DFT results

Q: What does r²SCAN+rVV10 give for the etch step *Ga + *NH2 + HF(g) + H2O(g) → *Ga-F + H2O(g) + NH3(g) (HF turning NH2 into NH3, with H2O as the proton's relay) on GaN(0001) with three NH<sub>2</sub> and one NH<sub>3</sub> per four top-layer Ga atoms, one on each (in-plane supercell area: 1.05 nm2) (remark: the polar slab has an unscreened field)?
A: The gallium-fluorine distance in the product between the atoms that were meant to bond is 3.63 Å.